Computed values

Formula & Symmetry & System & Method & Remark & Site-projected net spin of p character (PAW sphere) [electrons] \\
\hline
h-boron nitride & - & nitrogen–nitrogen complex (NB–NB), at the measured lattice, charge -1, spin 1/2, about C1 symmetry, nucleus: N with 2 B at 1.42 to 1.44 Å and 1 N at 1.46 Å, 4.13 Å from the atom with the most spin & hybrid DFT (HSE06) & a lower, rearranged state exists & 0.009 \\
wurtzite aluminium nitride & - & cobalt incorporated on the aluminum sublattice (CoAl), charge 0, spin 2, about Cs symmetry, nucleus: N with 3 Al at 1.88 to 1.91 Å and 1 Co at 1.93 Å, 1.93 Å from the atom with the most spin, mean of 3 alike & hybrid DFT (HSE06) & - & 0.127 \\
monoclinic hafnium(IV) oxide & - & silicon–titanium complex (SiHf–TiHf), charge +1, spin 1/2, about C1 symmetry, nucleus: O with 3 Hf at 2.06 to 2.16 Å, 2.57 Å from the atom with the most spin & hybrid DFT (HSE06) & a lower, rearranged state exists & 0.010 \\
wurtzite GaN & P63mc & Cd on Ga's site next to Fe on Ga's site, charge -1, spin 5/2, about Cs symmetry, nucleus: N with 1 Fe at 1.90 Å, 2 Ga at 1.90 Å and 1 Cd at 2.19 Å, 1.9 Å from the atom with the most spin & hybrid DFT (HSE06) & - & 0.137 \\
sinoite (disilicon dinitride oxide) & - & aluminum–phosphorus complex (AlSi–PSi), charge -1, spin 1/2, about C1 symmetry, nucleus: N with 1 P at 1.71 Å and 2 Si at 1.73 to 1.74 Å, 1.71 Å from the atom with the most spin & hybrid DFT (HSE06) & this charge is never the stable one & 0.013 \\
baddeleyite (zirconium(IV) oxide) & - & aluminum–tantalum complex (AlZr–TaZr), charge +1, spin 1/2, about C1 symmetry, nucleus: O with 3 Zr at 2.04 to 2.19 Å, 2.78 Å from the atom with the most spin & hybrid DFT (HSE06) & a lower, rearranged state exists & 0.034 \\
sapphire (aluminum(III) oxide) & - & carbon–lanthanum complex (CAl–LaAl), charge 0, spin 1/2, about C1 symmetry, nucleus: O with 1 C at 1.42 Å and 3 Al at 1.90 to 2.11 Å, 1.42 Å from the atom with the most spin & hybrid DFT (HSE06) & - & 0.034 \\
HfZrO4 & Pc & Rh on Hf's site, polar orthorhombic phase, Hf and Zr in alternate (001) planes, charge -2, spin 1/2, about C1 symmetry, nucleus: O with 2 Zr at 1.96 to 2.05 Å and 1 Rh at 2.26 Å, 2.26 Å from the atom with the most spin & hybrid DFT (HSE06) & - & 0.068 \\
rutile germanium(IV) oxide & - & fluorine–nitrogen complex (FO–NO), charge +1, spin 1/2, about C2v symmetry, nucleus: O with 3 Ge at 1.89 to 1.90 Å, 2.65 Å from the atom with the most spin, mean of 4 alike & hybrid DFT (HSE06) & - & 0.016 \\
monoclinic gallium sesquioxide & - & iron–zirconium complex (FeGa–ZrGa), charge +1, spin 5/2, on the Ga site with 6 O at a mean 2.00 Å and the Ga site with 6 O at a mean 2.00 Å, about C1 symmetry, nucleus: O with 3 Ga at 1.87 to 2.09 Å and 1 Fe at 2.05 Å, 2.05 Å from the atom with the most spin & hybrid DFT (HSE06) & - & 0.072 \\
alpha-quartz SiO2 & P3221 & Al on Si's site next to S on O's site, charge +2, spin 1/2, about C1 symmetry, nucleus: O with 1 S at 1.58 Å and 1 Si at 1.74 Å, 1.58 Å from the atom with the most spin & hybrid DFT (HSE06) & - & 0.138 \\
rock salt magnesium monoxide & - & nitrogen–titanium complex (NO–TiMg), charge -1, spin 1, about C2 symmetry, nucleus: N with 5 Mg at 2.05 to 2.07 Å and 1 Ti at 2.08 Å, part of the defect, 2.08 Å from the atom with the most spin & hybrid DFT (HSE06) & - & 0.001 \\
bixbyite yttrium sesquioxide & - & antimony incorporated on the yttrium sublattice (SbY), charge -3, spin 1/2, on the Y site with 6 O at a mean 2.28 Å, about C2 symmetry, nucleus: O with 1 Sb at 2.15 Å and 3 Y at 2.15 to 2.18 Å, 2.15 Å from the atom with the most spin, mean of 2 alike & hybrid DFT (HSE06) & this charge is never the stable one & 0.059 \\
β-trisilicon tetranitride & No. 176 & mercury incorporated on the silicon sublattice (HgSi), charge -1, spin 1/2, about Cs symmetry, nucleus: N with 2 Si at 1.66 Å and 1 Hg at 2.07 Å, 3.19 Å from the atom with the most spin & hybrid DFT (HSE06) & - & 0.069 \\
zircon-type hafnium(IV) silicate & - & boron–silicon complex (BSi–SiHf), charge -2, spin 1/2, about Cs symmetry, nucleus: O with 2 Si at 1.63 to 1.80 Å and 1 Hf at 2.38 Å, 1.8 Å from the atom with the most spin & hybrid DFT (HSE06) & - & 0.032 \\